When MnPt2Pd6 (C2/m) is calculated with HSE06 (remark: not the ground state), the computed band gap is 0.00 eV.